Simulation summary

InGaZnO4 in the amorphous phase, Ga atom (bonded to 4 O; 3.93 Å from the defect) at interstitial H (charge -1; as H on metal; nearest metals Zn at 1.7 Å, Zn at 1.7 Å, Ga at 2.8 Å, Zn at 3.4 Å and Ga at 3.5 Å)
functional: r²SCAN
remark: such values missed their lab check; a learned potential made the glass; usually not the lowest form at this charge; includes a lasting rearrangement of the glass
⁷¹Ga C_Q: -14.3 MHz
asymmetry parameter η of the electric field gradient tensor: 0.67

SiOCH, modeled as methylated amorphous SiO2 with 2.8 Si-CH3 and 1.4 OH per nm², reaction OH* + CF3C2H4SH → C3H4F3S* + H2O, 1.45 nm² periodic slab model
functional: ωB97M-V//r2SCAN+rVV10
remark: not checked against measurements; one patch of a glass that a learned potential made; the slab may have a lower form
reaction energy from the separated reactants to the adsorbed products: 0.07 eV
reaction energy to the fully separated products, referenced to the separated reactants: 0.41 eV
reaction energy between isolated reactants and isolated products, surface annealed: 0.27 eV
desorption energy of the gaseous by-product: 0.34 eV